{"formula": "transition state of the gas-phase ligand exchange Ti(CH3)2Cp2 + Si2H6 → TiH(CH3)Cp2 + CH3SiH2SiH3", "case": "singlet path", "xc": "ωB97X-D3(BJ)", "absolute frequency of the imaginary mode [1/cm]": 147, "length of the extra titanium-silicon bond connecting the two reaction partners [Å]": 2.88, "Ti-Si Mayer bond order (extra bond between the reactants)": 0.32, "q_Hirshfeld (first reactant fragment) [e]": 0.22}
{"formula": "first transition state in the aqueous cleavage of the Sn-O bond of Sn(OH)3-OIn(OH)2(H2O) (a cluster model of an oxide of In, Ga, Zn or Sn, such as IGZO or ITO) by oxalic acid", "case": "3 further explicit waters, etchant at 1 mol/L, a path on which the metal first binds the new group; at this point: Sn-O forms", "xc": "B3LYP-D4/C-PCM", "imaginary-mode frequency νi (magnitude) [1/cm]": 48, "internuclear distance of the nascent Sn–O bond [Å]": 3.042, "∠(forming bond, bond to LG) [°]": 141}
{"formula": "gas-phase ligand-exchange TS for Rh(CH2CHCH2)3 + TiCl4 → Rh(CH2CHCH2)2Cl + Ti(CH2CHCH2)Cl3", "case": "singlet path, step 1 of 2", "xc": "ωB97X-D3(BJ)", "absolute frequency of the imaginary mode [1/cm]": 120, "q_Hirshfeld (first reactant fragment) [e]": 0.43}
{"formula": "the transition state of the gas-phase silylation WO2Cl2 + SiH2Cl2 → WO2(SiHCl2)Cl + HCl", "case": "singlet path", "xc": "ωB97X-D3(BJ)", "absolute frequency of the imaginary mode [1/cm]": 530, "length of the extra tungsten-hydrogen bond connecting the two reaction partners [Å]": 2.06, "W-H Mayer bond order (extra bond between the reactants)": 0.16, "q_Hirshfeld (first reactant fragment) [e]": -0.08}
{"formula": "the transition state of the gas-phase abstraction Mo((CH3)3CN)2Cl2 + H → Mo(CH3C(CH2)(CH3)N)((CH3)3CN)Cl2 + H2", "case": "doublet path", "xc": "ωB97X-D3(BJ)", "absolute frequency of the imaginary mode [1/cm]": 1328, "q_Hirshfeld (first reactant fragment) [e]": 0.03, "net unpaired spin population on the atoms from the first reactant": 0.62}
{"formula": "second transition state of the HF wet etch step cutting the Ti-N bond of Ti(OH)3-NH2, a cluster standing in for the oxidised surface of titanium nitride", "case": "3 further explicit waters, etchant at 1 mol/L, a path on which the metal first binds the new group; at this point: Ti-N breaks", "xc": "B3LYP-D4/C-PCM", "imaginary-mode frequency νi (magnitude) [1/cm]": 149}
{"formula": "the transition state of the gas-phase oxidative addition RhH(PF3)3 + NH3 → RhH2(NH2)(PF3)3", "case": "singlet path", "xc": "ωB97X-D3(BJ)", "absolute frequency of the imaginary mode [1/cm]": 1156, "q_Hirshfeld (first reactant fragment) [e]": 0.14}
{"formula": "transition state of the gas-phase silylation Ir(acac)(cod) + SiH2Cl2 → Ir(SiHCl2)(cod) + Hacac", "case": "singlet path, step 1 of 2; Hacac: acetylacetone (enol), acac: acetylacetonate, cod: 1,5-cyclooctadiene", "xc": "ωB97X-D3(BJ)", "absolute frequency of the imaginary mode [1/cm]": 86, "length of the extra iridium-hydrogen bond connecting the two reaction partners [Å]": 2.09, "Ir-H Mayer bond order (extra bond between the reactants)": 0.12, "q_Hirshfeld (first reactant fragment) [e]": 0.06}
{"formula": "the transition state of the gas-phase abstraction Nb(CH3O)5 + OH → Nb(CH3O)4(HCHO) + H2O", "case": "doublet path", "xc": "ωB97X-D3(BJ)", "absolute frequency of the imaginary mode [1/cm]": 560, "length of the extra niobium-oxygen bond connecting the two reaction partners [Å]": 2.08, "Nb-O Mayer bond order (extra bond between the reactants)": 0.73, "q_Hirshfeld (first reactant fragment) [e]": 0.20, "net unpaired spin population on the atoms from the first reactant": 0.91}
{"formula": "activated complex through which CH3CH2I oxidatively adds to IrCl(CO)2 in the gas phase to yield Ir(C2H5)ClI(CO)2", "case": "singlet path", "xc": "ωB97X-D3(BJ)", "absolute frequency of the imaginary mode [1/cm]": 346, "q_Hirshfeld (first reactant fragment) [e]": -0.22}
{"formula": "the transition state of the gas-phase ligand exchange SiH2F2 + AlH3 → SiH3F + AlH2F", "case": "singlet path", "xc": "ωB97X-D3(BJ)", "absolute frequency of the imaginary mode [1/cm]": 232, "length of the extra silicon-aluminum bond connecting the two reaction partners [Å]": 2.75, "Si-Al Mayer bond order (extra bond between the reactants)": 0.21, "q_Hirshfeld (first reactant fragment) [e]": -0.07}
{"formula": "transition state of the gas-phase protolysis Sc(MeCp)3 + HCOOH → Sc(HCOO)(MeCp)2 + MeCpH", "case": "singlet path; MeCpH: 1-methylcyclopentadiene", "xc": "ωB97X-D3(BJ)", "absolute frequency of the imaginary mode [1/cm]": 1377, "q_Hirshfeld (first reactant fragment) [e]": 0.03}
{"formula": "second transition state in the aqueous cleavage of the Si-O bond of Si(OH)3-OPO(OH)2 (a cluster model of phosphosilicate glass) by acid hydrolysis with H3O⁺", "case": "3 further explicit waters, etchant at 1 mol/L, associative path; at this point: H transfer", "xc": "B3LYP-D4/C-PCM", "imaginary-mode frequency νi (magnitude) [1/cm]": 352}
{"formula": "the transition state of the gas-phase protolysis Hf(N(CH3)2)4 + (CH3)2NNH2 → Hf(CH3N(CH3)NH)(N(CH3)2)3 + HN(CH3)2", "case": "singlet path", "xc": "ωB97X-D3(BJ)", "absolute frequency of the imaginary mode [1/cm]": 1209, "q_Hirshfeld (first reactant fragment) [e]": -0.12}